crystal & space group & system & theory & remark & result & expt. \\
\hline
SnPt$_{3}$SSe$_{7}$ & No. 156 & neutral O$_\text{i}$, 48-atom supercell & DFT (LDA) & - & density of states N(E) averaged over approximately E$_{F}$ ± 0.4 eV 0.188 states/eV per atom & - \\
Au$_{6}$GeBi$_{2}$ & No. 164 & (0001) surface, 12.3 Å thick & MVS & - & E$_{vac}$ − E$_{F}$ 4.31 eV & - \\
Mn2SnF6 & P-31m & - & DFT-PBEsol & doubtful: two programs disagree under PBEsol & hole effective mass (harmonic mean over directions) 3.180 mₑ & - \\
La$_{2}$Zr$_{2}$O$_{5}$Te$_{2}$ & No. 139 & - & SevenNet-0 (machine-learned potential) & - & lowest ω$_{opt}$(Γ) (< 0 if imaginary) 37.34 1/cm & - \\
PtAgBi$_{2}$ & No. 164 & (10$\bar{1}$0) surface, 3.8 Å thick & DFT-HSE06 & - & calculated electronic band gap 0.00 eV & - \\
WMo$_{4}$S$_{4}$Se$_{6}$ & - & As$_\text{S}$ (site 4 of 4) in a sheet, 12.5% As substitution & DFT-HSE06 & doubtful: a hybrid seldom loses a moment, so this one has probably kept a false state from its start & calculated maximum gap around the Fermi energy 1.796 eV; calculated E$_{LUMO}$ − E$_{HOMO}$ 0.000 eV; total magnetic moment per cell 0.003 μ_B; largest atomic spin magnetic moment 0.000 μ_B & - \\
ZnC & No. 164 & - & rVV10 & - & density of states N(E) averaged over approximately E$_{F}$ ± 0.4 eV 0.136 states/eV per atom & - \\
PdNi$_{6}$ & No. 166 & - & MACE-MPA-0 (machine-learned potential) & - & mean atomic volume 11.7 Å³ per atom & - \\
Rb2NiS2 & Immm & As substituting for S, 25% As & BLYP & - & total magnetic moment per cell 1 μ_B; largest atomic spin magnetic moment 0.300 μ_B & - \\
Sr2CoPdN & P4/mmm & Ba substituting for Sr, 1 in 12 & DFT-r2SCAN & - & lattice parameter a 5.408 Å; lattice constant c 3.487 Å; average bond length at the dopant site (2 nearest neighbors) 2.795 Å; atomic volume change ΔΩ/Ω$_{0}$ 1.156 % & - \\
NbCo$_{2}$Te$_{3}$ & No. 11 & freestanding sheet, 1 layer thick & rVV10 & - & E$_{vac}$ − E$_{F}$ 4.60 eV & - \\
CaCu$_{2}$Si & No. 166 & - & r²SCAN+rVV10 & - & density of states N(E) averaged over approximately E$_{F}$ ± 0.2 eV 0.319 states/eV per atom; mean magnitude of the group velocity on the Fermi surface 7.114 10⁵ m/s & - \\
ordered Zr$_{0.5}$Ti$_{0.5}$Se$_{2}$ & No. 12 & neutral Ti$_\text{Zr}$, 36-atom supercell & DFT (LDA) & - & density of states N(E) averaged over approximately E$_{F}$ ± 0.4 eV 0.315 states/eV per atom & - \\
Ag$_{3}$PTe$_{2}$S$_{2}$ & No. 7 & - & DFT-HSE06 & - & calculated electronic band gap 1.67 eV & - \\
RhNi$_{3}$Se$_{8}$ & No. 164 & - & SOGGA11 & - & density of states N(E) averaged over approximately E$_{F}$ ± 0.4 eV 0.456 states/eV per atom & - \\
Ir$_{4}$Rh$_{4}$Ni & No. 139 & (110) surface, 11.3 Å thick & DFT-PBEsol & - & surface energy γ 2.93 J/m^2 & - \\
chalcopyrite CuGaTe$_{2}$ & - & Zn$_\text{Ga}$, 1/8 substitution & DFT-PBEsol & - & substitution energy 0.03 eV & - \\
CdSe & No. 136 & (001) surface, 4.3 Å thick & HSEsol & - & electron affinity χ 3.42 eV & CdSe (P63mc): electron affinity = 4.95 eV (approximate value) \\
K$_{2}$SnSe$_{3}$ & No. 2 & neutral Se$_\text{Sn}$, 36-atom cell, chemical potentials of the pure elements & DFT-r2SCAN & - & defect formation enthalpy ΔH$_{f}$ 2.30 eV & - \\
TiNiAg & No. 107 & - & DFT-PBEsol & without LO-TO splitting & highest Γ-point phonon frequency 267 1/cm & - \\
Bi$_{3}$SbS$_{2}$Te$_{4}$ & No. 6 & freestanding sheet, 1 layer thick & HSE06+D3 & - & mean nearest-neighbour distance 2.880 Å; vertical distance between the top and bottom atoms 7.604 Å; lattice parameter a 4.211 Å; length of lattice vector b 7.268 Å & - \\
NaBiHf$_{2}$O$_{6}$ & No. 12 & Nb$_\text{Hf}$, 1/6 substitution & r²SCAN+D3(BJ) & doubtful: it includes the strain energy of another functional's geometry & substitution energy 2.57 eV & - \\
hexagonal YH3O3 & P63/m & (0001) surface, 8.7 Å film & SCAN & doubtful: it includes the strain energy of another functional's geometry & surface energy γ 0.78 J/m^2 & - \\
KAu$_{2}$PSe$_{4}$ & No. 23 & Sb$_\text{P}$, 1/4 substitution & PBE0+SOC & - & calculated maximum gap around the Fermi energy 2.011 eV; calculated E$_{LUMO}$ − E$_{HOMO}$ 2.011 eV & - \\